Calculations on Pb substituting for Sn in Ni2AuSn (space group I4/mmm) (1 in 8) with PBEsol yield a substitution energy of 1.06 eV. With HSE06+D3(BJ), we obtain for an As_S center (site 2 of 2) in Pt3S2Se2Te2 (space group #156) (on 1 of 8 sublattice sites) (remark: doubtful: it includes the strain energy of another functional's geometry) a substitution energy of -0.34 eV. Calculations on an O_F center in SrPdF6 (space group #148) (on 1 of 24 sublattice sites) with r2SCAN (remark: doubtful: it includes the strain energy of another functional's geometry) yield a substitution energy of 2.88 eV. With PBEsol, we obtain for a Rh_Nb center in hexagonal NbB2 (on 1 of 8 sublattice sites) (remark: doubtful) a substitution energy of 2.87 eV. With PBEsol, we obtain for an As_Sb center in PtSbSe (space group #156) (on 1 of 9 sublattice sites) a substitution energy of 0.22 eV. With PET-OMAD-S (machine-learned potential), we obtain for a Ge_Al center (next to 6 Al, 2 Pt and 6 Rh) in Rh5PtAl6 (space group #12) (on 1 of 18 sublattice sites) a substitution energy of 1.56 eV. With r2SCAN, we obtain for Cd substituting for Au in AuAg2Sn (space group I-4m2) (1 in 8) (remark: doubtful) a substitution energy of 0.51 eV. Calculations on a Hf_Mn center in MnGa4 (space group #166) (on 1 of 6 sublattice sites) with HSE06 (remark: doubtful: it includes the strain energy of another functional's geometry) yield a substitution energy of 0.58 eV.